Computed values

## SiGe (F-43m) with V replacing 1.56% of the Si atoms (3.7×10²⁰ cm⁻³), chemically ordered alloy, periodic neutral impurities, r2SCAN lattice of the undoped host, spin-orbit coupling neglected
TASK on r²SCAN geometries results
remark: not checked against measurements
number of free holes per dopant: 1

## CdTe (F-43m) with Li replacing 1.56% of the Cd atoms (2.3×10²⁰ cm⁻³), periodic dopant array, charge state q = 0, cell fixed to the undoped r2SCAN+rVV10 lattice, no SOC
LAK on r²SCAN geometries results
remark: not checked against measurements
number of free holes per dopant: 1

## BAs (F-43m) with Si replacing 1.56% of the As atoms (5.7×10²⁰ cm⁻³), neutral dopants in a periodic supercell, undoped r2SCAN lattice parameters, without SOC
TASK on r²SCAN geometries results
remark: not checked against measurements
number of free holes per dopant: 1

## Si-doped BP (F-43m, 6.25% of P sites substituted, 2.7×10²¹ cm⁻³), neutral dopants in a periodic supercell, undoped r2SCAN lattice parameters, without SOC
HSE06 on r²SCAN geometries results
remark: not checked against measurements
number of free holes per dopant: 1
calculated band gap of the undoped host: 1.962 eV

## GaAlAs2 (P-4m2) with Be on 6.25% of the Al sites (6.8×10²⁰ cm⁻³), ordered alloy, periodic array of neutral dopants, at the undoped r2SCAN lattice, no spin-orbit coupling
HSE06 on r²SCAN geometries results
remark: not checked against measurements
number of free holes per dopant: 1
calculated band gap of the undoped host: 1.825 eV